Formula  Symmetry  System  Functional  Remark  Result
MoWN  R3m, No. 160  at the lattice parameters of TaMoN  r2SCAN meta-GGA  -  density of states within about 0.2 eV of the Fermi energy 0.559 states/eV per atom; mean carrier speed at the Fermi energy 3.813 10⁵ m/s
CuSiN2  P-6m2  -  optB86b-vdW  -  density of states within about 0.2 eV of the Fermi energy 0.266 states/eV per atom; mean carrier speed at the Fermi energy 5.615 10⁵ m/s
NbRuN₂  P4/mmm, No. 123  under an applied pressure of 9 GPa  GGA-PBEsol  -  density of states within about 0.2 eV of the Fermi energy 0.523 states/eV per atom; mean carrier speed at the Fermi energy 4.091 10⁵ m/s
CuSe (copper(II) selenide)  P6₃mc, No. 186  -  GGA-PBE  -  density of states within about 0.2 eV of the Fermi energy 0.719 states/eV per atom; mean carrier speed at the Fermi energy 4.937 10⁵ m/s
PtNiSi2  Pmn21  at 3 GPa  GGA-PBEsol  -  density of states within about 0.2 eV of the Fermi energy 0.273 states/eV per atom
CrCa₂O₄  I4/mmm, No. 139  -1.5% isotropic strain within the (001) plane  GGA-PBEsol  -  density of states within about 0.2 eV of the Fermi energy 0.300 states/eV per atom; electron spin polarization in an energy window around E_F 86.94 %; max. atomic spin moment m_s 1.617 μ_B
211 MAX phase AlZr₂C  -  -  DFT-LDA  -  density of states within about 0.2 eV of the Fermi energy 0.339 states/eV per atom
CsGaSeTe  Pmm2  on the lattice of CsScSeTe  GGA-PBE  -  density of states within about 0.2 eV of the Fermi energy 0.237 states/eV per atom; mean carrier speed at the Fermi energy 2.465 10⁵ m/s
BiSbTe₃  Cm, No. 8  under an applied pressure of 2 GPa  PBE+D3(BJ)  doubtful  density of states within about 0.2 eV of the Fermi energy 0.092 states/eV per atom
MnP-type nickel monosilicide  -  -1% isotropic strain within the (100) plane  GGA-PBE  -  density of states within about 0.2 eV of the Fermi energy 0.287 states/eV per atom; strain energy per atom 2.252 meV atom⁻¹; average in-plane stress (σ_xx + σ_yy)/2 (tensile > 0) -2.927 GPa
Cu₃Co₃Sb₂  P4mm, No. 99  at the lattice parameters of Co₃Au₃Sb₂  GGA-PBEsol  -  density of states within about 0.2 eV of the Fermi energy 1.052 states/eV per atom; electron spin polarization in an energy window around E_F -65.01 %; max. atomic spin moment m_s 1.744 μ_B
SnZrSe₄  P2/m, No. 10  +1.5% isotropic strain within the (100) plane  PBE+D3(BJ)  doubtful: the k-mesh, or the interpolation on it, may be too coarse  density of states within about 0.2 eV of the Fermi energy 0.230 states/eV per atom